With PBE, we obtain for orthorhombic Co13Ca4B4 [Cmmm] a lattice constant a of 12.07 Å, a length of lattice vector b of 12.18 Å and a c of 3.915 Å.

Calculations on orthorhombic Sr2SbNbO6 [Pmm2] with PBEsol yield a near-Fermi-level density of states (DOS, window half-width ≈ 0.2 eV) of 0.293 states/eV per atom.